First-principles data

With r2SCAN, we obtain for CsF4Tl3 (P63mc) a ΔH_f of -2.10 eV atom⁻¹. With HSE06, we obtain for SrHgOS (P63mc) a ΔH_f of -1.48 eV atom⁻¹.